DFT results

| crystal | system | method | ⟨d(Mg–N)⟩ over 4 N neighbors of the defect Mg [Å] |
|---|---|---|---|
| wurtzite GaN | iron–magnesium defect pair (Fe<sub>Ga</sub>–Mg<sub>Ga</sub>), defect charge -1, Cs point symmetry | RPBE at r2SCAN's lattice | 2.027 |